According to HSE06-D3(BJ)//r2SCAN+rVV10, the reaction O-AlEt2* + N2O → O-AlEt(OEt)* + N2 (oxidant's insertion; following O-H* + AlEt3 → O-AlEt2* + C2H6; the grafted Al is bonded to one O and one OH of the surface) on α-cristobalite SiO2(101) with 4.9 single silanols per nm² (1.63 nm² cell) has a calculated E_LUMO − E_HOMO of the thin slab before the step (surface states counted) of 5.11 eV, a pre-reaction HOMO level of the slab relative to E_vac of -6.53 eV, an E_LUMO − E_vac of the slab before reaction of -1.42 eV, a calculated gap between the highest occupied and lowest unoccupied levels of the thin slab at the transition state (surface states included) of 2.68 eV, a calculated post-reaction bandgap of the thin slab with surface states included and any volatile product desorbed of 5.70 eV and a highest occupied level of the slab relative to the vacuum level after the reaction and removal of any gaseous product of -7.04 eV. According to HSE06-D3(BJ)//r2SCAN+rVV10, the etch step (*Si)2SiF2 + Br2(g) → (*Si)SiBrF2 + *SiBr (Br2 breaking the Si-Si back bond; once the site has reacted with 1 F2) on Si(100)-(2×1):F with one F per dimer atom (1.18 nm² cell) (remark: its k-points omit Γ, so the gap may be too wide) has a calculated thin-slab energy gap before the reaction step, taking surface states into account of 1.91 eV, an E_HOMO (slab, before reaction, vs. vacuum) of -7.13 eV, a vacuum-aligned LUMO level of the starting slab of -5.22 eV, a calculated gap between the highest occupied and lowest unoccupied levels of the thin slab at the TS, including surface states of 1.66 eV and a calculated bandgap of the thin slab with surface states in the adsorbed-product configuration of 2.03 eV. According to HSE06-D3(BJ)//r2SCAN+rVV10, the reaction N-H* + N-Sn(NMe2)3* → (N)2Sn(NMe2)2* + HNMe2 (later ligand exchange; following N-H* + Sn(NMe2)4 → N-Sn(NMe2)3* + HNMe2; the grafted Sn is bonded to one NH of the surface) on β-phase Si₃N₄(0001) at coverages of 6.0 NH₂ nm⁻² and 6.0 NH nm⁻² (1.50 nm² cell) has a calculated E_LUMO − E_HOMO of the thin slab before the step (surface states counted) of 4.04 eV, a pre-reaction HOMO level of the slab relative to E_vac of -4.88 eV, an E_LUMO − E_vac of the slab before reaction of -0.84 eV and a calculated gap between the highest occupied and lowest unoccupied levels of the thin slab at the transition state (surface states included) of 3.95 eV.